the reaction cyclo[C(CH2)CHCHCHCH]* → cyclo[C(CH)CHCHCHCH]* + H* on Rh(111)
functional: RPBE//rev-vdW-DF2
remark: not checked against measurements
reaction energy for separately adsorbed reactants and products: 0.59 eV

the reaction SiCl2* → SiCl* + Cl* on Si-terminated C49-TiSi2(021) (axes a < c < b)
functional: optB88-vdW//rev-vdW-DF2
remark: the same calculation in rev-vdW-DF2 missed its lab check
reaction barrier measured from the adsorbed reactant: 0.45 eV
TS energy vs. gas-phase reactant: -1.63 eV

m-ZrO2 (001) slab in vacuum (P21/c, 6 cation layers), each face losing 2 O per 27 Å² and gaining 2 F for every O lost
functional: PBEsol on r²SCAN+rVV10 geometries
remark: not checked against measurements
surface energy per unit area (mean of both faces, relative to the crystal and free HF and H2O at 0 K): -0.91 J/m^2
total energy referenced to the monoclinic (P21/c) bulk crystal and isolated HF and H2O at T = 0 K: -254.8 meV per cation
energy of the exchange reaction between the bare film and HF, evolving H2O, per O replaced by 2 F (negative if exothermic): -2.060 eV
absolute vacuum-level difference between the two surfaces: 0.00 eV

AlCl3 adsorbate on (2×1)-reconstructed diamond(100) terminated by one H per surface dimer atom, molecular adsorbate, areal density 0.99 nm⁻²
functional: rev-vdW-DF2//r²SCAN+rVV10
remark: not checked against measurements; counts from the monomer, though the vapour can be largely dimers
E_slab+ads − E_slab − E_ads,free: -0.39 eV

copper (Cu) (No. 225), (775) facet, miscut from (111), without reconstruction
functional: RPBE on rescaled PBEsol geometries
remark: not checked against measurements
electron work function: 4.44 eV
measured: Cu (Fm-3m): work function = 4.48 eV (clean surface)

wz-Al0.67Sc0.33N:Zn,Ti with 2.08% Zn and 2.08% Ti as percentages of all cation sites, zero pressure, one Al30Sc16TiZnN48 SQS
functional: DFT-PBEsol
remark: the same calculation in r2SCAN+rVV10 missed its lab check
electromechanical coupling factor kt²: 26.0 %

an isolated pair of neutral Cu and I atoms, lowest electronic state found, relative to the separate atoms
functional: scalar-relativistic LDA
remark: not checked against measurements
potential energy of interaction with the atoms 1.3 Å apart: 35.69 eV
potential energy of interaction with the atoms 1.4 Å apart: 21.35 eV
potential energy of interaction with the atoms 1.5 Å apart: 12.08 eV
potential energy of interaction with the atoms 1.6 Å apart: 6.037 eV
potential energy of interaction with the atoms 1.8 Å apart: -0.409 eV
potential energy of interaction with the atoms 2 Å apart: -2.924 eV

Ruddlesden-Popper Sr3Ti2O7 with 1 La for Sr and 1 Na for Sr in 2 formula units, lowest arrangement found, stress-free, space group P1
functional: DFT-PBEsol
remark: not checked against measurements
lowest non-acoustic phonon frequency at the gamma point (24-atom cell, LO-TO splitting omitted): 59 cm^-1
maximum optical phonon frequency at Γ (24-atom cell, LO–TO splitting neglected): 810 cm^-1

gas-phase reaction WCl5(OSiMe3) → WCl5 + OSiMe3
functional: PBE0-D3(BJ)
R(W-O_LG) in the reactant, LG = leaving group: 1.802 Å
total WMBO to the leaving ligand: 1.17
relaxed force constant of the bond that breaks: 516 N/m
Q_Bader(L), L = leaving ligand, reactant geometry: -0.33 e
D_e (frozen fragment geometries): 464 kJ/mol

silanol-terminated SiO2 (α-cristobalite, (101) face) with 4.9 single ≡Si–OH sites per nm², O atom (bonded to C and Sn; accepting an H bond from O; one of 4 alike) of intact adsorbed Sn(OMe)4, surface coverage 0.61 nm⁻²
functional: PBEsol ΔSCF on r²SCAN+rVV10 geometries
remark: its lab check passed, but had no case like this
O 1s XPS binding energy referred to the vacuum level of the surface before adsorption and calibrated to a single measured peak: 537.03 eV
O 1s chemical shift referenced to the substrate's own O 1s line: -0.91 eV

aqueous species ZnCl(H2O)5⁺, S = 0 state in an octahedral environment
functional: ωB97M-V/SMD//B3LYP-D4 with no outer waters
E_HOMO: -10.096 eV
energy of the lowest unoccupied molecular orbital (which may be diffuse): 0.462 eV
solvation free energy (continuum model): -347.7 kJ/mol
molecular dipole moment referenced to the center of mass: 10.51 D

gas-phase reaction SnMe2(NH2)2 → SnMe2(NH2) + NH2
functional: ωB97M-V//PBE0-D3(BJ)
remark: not checked against measurements
bond dissociation enthalpy at 298 K: 316.5 kJ/mol
ΔG (298 K, 1 bar): 269 kJ/mol
ΔG (500 K, 1 bar): 235 kJ/mol
ΔG (700 K, 1 bar): 203 kJ/mol

F on O's site in amorphous In-Ga-Zn oxide (In:Ga:Zn = 1:2:1), at an O site originally bonded to Ga at 1.85 Å, Ga at 1.86 Å, In at 2.22 Å
functional: DD-PBE0
remark: a learned potential made the glass; not checked against measurements; one site in one model
charge-state transition level (+/-) under the CBM: -0.13 eV

the reaction NH2N* → NH2* + N* on Ni(111)
functional: RPBE//rev-vdW-DF2
remark: not checked against measurements
reaction energy for separately adsorbed reactants and products: -0.68 eV

Mo5Ge3 (No. 140), cell and coordinates from the r²SCAN meta-GGA
functional: LAK
average Fermi velocity: 3.56 ×10⁵ m/s

InGaZnO4 (amorphous, 6.9 surface OH per nm²), C atom (in CH3O; bonded to 3 H and O) of reacted MeOH (split into CH3O (on Ga) and H (on O)), surface coverage 0.86 nm⁻²
functional: r²SCAN+rVV10
remark: one small patch, and a learned potential made the glass; the surface is metastable, as it has a lower form; other products may be lower
length of the shortest carbon–hydrogen bond: 1.09 Å
longest C-H bond distance: 1.10 Å
C-O bond distance: 1.41 Å
height along the surface normal, measured from the adsorbate-free slab's topmost heavy atom: 1.3 Å